Simulation summary

## Cs2LiMnO4 (space group Cmc21)
r²SCAN+U results
me*: 4.40 m_e

## LaCuZnP2 (space group P3m1)
r²SCAN + SOC results
electronic band gap at the r2SCAN+SOC level: 0.25 eV